## O3-NaCoO2 (R-3m)
DFT-r2SCAN results
shear modulus: 105 GPa
Young's modulus: 258 GPa